{"formula": "AgGaMg₂Se₄", "sg": "I4̄2m", "xc": "LAK", "remark": "doubtful: it includes the strain energy of another functional's geometry", "E_form [eV per atom]": -1.00}
{"formula": "ordered PtSe₀.₇₅S₁.₂₅", "sg": "Pm", "xc": "HSE06+D3(BJ)", "remark": "doubtful: it includes the strain energy of another functional's geometry", "E_form [eV per atom]": -0.41}